DFT (r2SCAN) run on InTi4C2Sb (P-6m2, no. 187) finished: elastic modulus c11 = 264 GPa, elastic modulus c12 = 99.6 GPa, elastic modulus c13 = 68.9 GPa, elastic modulus c33 = 264 GPa, elastic modulus c44 = 91.9 GPa